| crystal | case | functional | remark | ground-state Si partial charge from intrinsic atomic orbitals [e] |
|---|---|---|---|---|
| nitrided SiO<sub>2</sub> on (001) silicon | Si atom (bonded to 4 Si at 2.35 to 2.36 Å; 8.7 Å into the Si from the interface) in a stack | HSE | one small model of the interface | 0.00 |